## amorphous Ga-Zn oxide (Ga:Zn = 1:1), Ga atom (bonded to 4 O; 3.37 Å from the defect) at interstitial H (charge +1; as a hydroxyl; nearest metals Ga at 2.3 Å, Ga at 2.3 Å, Zn at 2.4 Å, Ga at 2.7 Å and Zn at 3.0 Å)
DFT (r2SCAN) results
remark: not checked against measurements; a learned potential made the glass; includes a lasting rearrangement of the glass; without the cell's charged background, about 0.2 eV higher per unit of positive charge; with the core hole its sign may differ
initial-state Ga 1s core-level shift (CLS) from the mean Ga binding energy in the defect-free film: 0.13 eV
defect-induced initial-state shift in the Ga 1s binding energy of the same atom: 0.03 eV